* tetragonal Al₂Co₄ScZr (P4/mmm): PBEsol+DMFT largest screened d-shell local moment in the paramagnetic phase 0.289 μ_B, maximum equal-time d-shell moment 1.414 μ_B, quasi-particle mass in units of the bare band mass 1.573
* Ti2N2O (Cmc21): PBEsol+DMFT largest screened d-shell local moment in the paramagnetic phase 0.039 μ_B, maximum equal-time d-shell moment 1.325 μ_B
* W3VS5Se3 (P3m1): PBEsol+DMFT largest screened d-shell local moment in the paramagnetic phase 0.569 μ_B, maximum equal-time d-shell moment 1.863 μ_B
* tetragonal BaNaNb₂O₆ (P4/mmm): PBEsol+DMFT largest screened d-shell local moment in the paramagnetic phase 0.126 μ_B, maximum equal-time d-shell moment 1.423 μ_B, quasi-particle mass in units of the bare band mass 1.137
* cubic Co₈Mn₄Pb₃Sb (Pm-3m): PBEsol+DMFT largest screened d-shell local moment in the paramagnetic phase 3.687 μ_B, maximum equal-time d-shell moment 3.808 μ_B
* orthorhombic MoO₈W₂ (Amm2), Nb atom occupying a W lattice site (7-fold site), 1 in every 6 substituted: PBEsol+DMFT largest screened d-shell local moment in the paramagnetic phase 0.182 μ_B, maximum equal-time d-shell moment 1.600 μ_B
* L10 CoNi (P4/mmm): PBEsol+DMFT largest screened d-shell local moment in the paramagnetic phase 1.027 μ_B, maximum equal-time d-shell moment 1.670 μ_B
* cubic CoFe₁₂Ge₃ (Pm-3m): PBEsol+DMFT largest screened d-shell local moment in the paramagnetic phase 2.227 μ_B, maximum equal-time d-shell moment 2.540 μ_B
* LaNi2PN (Cmcm): PBEsol+DMFT largest screened d-shell local moment in the paramagnetic phase 0.109 μ_B, maximum equal-time d-shell moment 1.061 μ_B, quasi-particle mass in units of the bare band mass 1.371
* hexagonal B₆Nb₂Y (P6/mmm): PBEsol+DMFT largest screened d-shell local moment in the paramagnetic phase 0.000 μ_B, maximum equal-time d-shell moment 1.677 μ_B, quasi-particle mass in units of the bare band mass 1.059
* cubic Mg₆O₈Ti (Fm-3m), Sb atom occupying a Mg lattice site, 1 in every 24 substituted: PBEsol+DMFT (remark: doubtful: the result may have an error that comes from the set-up or the analysis) largest screened d-shell local moment in the paramagnetic phase 0.000 μ_B, maximum equal-time d-shell moment 1.111 μ_B
* trigonal AlCNNb (P3m1), O atom occupying a C lattice site, 1 in every 9 substituted: PBEsol+DMFT largest screened d-shell local moment in the paramagnetic phase 0.134 μ_B, maximum equal-time d-shell moment 1.622 μ_B
* rhombohedral CoFe₂Ni₂ (R-3m): PBEsol+DMFT largest screened d-shell local moment in the paramagnetic phase 1.904 μ_B, maximum equal-time d-shell moment 2.432 μ_B
* orthorhombic Ge₄Hf₂Mn₃ (Fmmm): PBEsol+DMFT largest screened d-shell local moment in the paramagnetic phase 2.071 μ_B, maximum equal-time d-shell moment 2.672 μ_B
* CoSe2, (100) film, about 9 Å thick, with S for the outermost Se: PBEsol+DMFT largest screened d-shell local moment in the paramagnetic phase 0.400 μ_B, maximum equal-time d-shell moment 1.447 μ_B, quasi-particle mass in units of the bare band mass 1.523
* wolframite-type indium orthovanadate, P atom occupying an O lattice site (2-fold site), dopant: P, 12.5%: PBEsol+DMFT largest screened d-shell local moment in the paramagnetic phase 1.050 μ_B, maximum equal-time d-shell moment 1.681 μ_B
* Nb4MnFe5Al2 (Amm2): PBEsol+DMFT largest screened d-shell local moment in the paramagnetic phase 1.557 μ_B, maximum equal-time d-shell moment 2.475 μ_B, quasi-particle mass in units of the bare band mass 2.635
* monoclinic CaFeGe₂O₆(001) (C2/c), 7.8 Å thick film: PBEsol+DMFT largest screened d-shell local moment in the paramagnetic phase 3.877 μ_B, maximum equal-time d-shell moment 3.894 μ_B
* tetragonal AgCaGeNi (P4/nmm): PBEsol+DMFT largest screened d-shell local moment in the paramagnetic phase 0.075 μ_B, maximum equal-time d-shell moment 0.971 μ_B
* MoPt2 (Cmcm): PBEsol+DMFT largest screened d-shell local moment in the paramagnetic phase 0.071 μ_B, maximum equal-time d-shell moment 1.785 μ_B
* T′-lanthanum copper oxide (I4/mmm), W atom occupying a La lattice site, 1 in every 10 substituted: PBEsol+DMFT largest screened d-shell local moment in the paramagnetic phase 0.003 μ_B, maximum equal-time d-shell moment 0.301 μ_B
* tetragonal MgTiZn (P4/nmm): PBEsol+DMFT largest screened d-shell local moment in the paramagnetic phase 0.246 μ_B, maximum equal-time d-shell moment 1.722 μ_B, quasi-particle mass in units of the bare band mass 1.195
* rhombohedral GeMn₃Nb₂ (R-3m): PBEsol+DMFT largest screened d-shell local moment in the paramagnetic phase 1.364 μ_B, maximum equal-time d-shell moment 2.401 μ_B
* tetragonal O₁₀TaV₃ (P-4m2), N atom occupying an O lattice site (next to 1 V), dopant: N, 5%: PBEsol+DMFT largest screened d-shell local moment in the paramagnetic phase 0.466 μ_B, maximum equal-time d-shell moment 1.537 μ_B